Computed values

We ran r2SCAN meta-GGA on SnAu₃Sr [P4/nmm, tetragonal] and found that its formation energy is -0.53 eV per atom.

We ran DFT (PBEsol) on Al4B3P7 [Imm2] and found that its mean electron effective mass is 0.36 electron masses.

When Al₈C₂S₇O [Cm, monoclinic] (under biaxial strain of -0.75% in the (010) plane) is calculated with HSE06 hybrid DFT, the theoretical smallest direct gap is 3.179 eV, the energy relative to the unstrained cell is 0.818 meV/atom and the mean in-plane stress, positive in tension is -0.862 GPa.

When MoNiAg2Al6 [Amm2] (-3% uniaxial strain along [100]) is calculated with PET-MAD-S 1.6 (machine-learned potential), the volume is 14.9 Å³ per atom.